Computed values

Mg₂FeO₂(BO₃) ludwigite was studied in r2SCAN+U shifted to the HSE06 gap, where its index of refraction along a at a wavelength of 589 nm equals 1.87, its refractive index along the b axis at 589 nm equals 1.85 and its refractive index along the c axis at 589 nm equals 1.92. Experimentally, Mg2FeO2(BO3) (Pbam) has a refractive index of 1.85 (ludwigite, at 589 nm, least principal value).